DFT results

Within DFT-r2SCAN, an O atom (neighbours Ga at 1.84 Å (which has 4 O), Zn at 1.91 Å (4 O), In at 2.16 Å (5 O); 3.35 Å from the defect) at interstitial H (charge -1; as H on metal; nearest metals In at 1.8 Å, Zn at 2.3 Å, In at 2.8 Å, Zn at 3.0 Å and Zn at 3.1 Å) in amorphous In-Ga-Zn oxide (In:Ga:Zn = 4:2:3) (remark: not checked against measurements; a learned potential made the glass; usually not the lowest form at this charge; without the cell's charged background, about 0.2 eV higher per unit of positive charge; with the core hole its sign may differ) is found to have an O 1s binding energy shift in the initial-state approximation, relative to the O mean in the pristine film of 0.46 eV and an O 1s binding energy shift in the initial-state approximation, relative to the same atom without the defect of 0.41 eV.